crystal & symmetry & method & theoretical band gap [eV] \\
\hline
tetragonal IrNb5Ta2 & I4/mmm, No. 139 & r2SCAN & 0.00 \\
monoclinic SrTe4Y2 & P2/m, No. 10 & HSE06 & 1.33 \\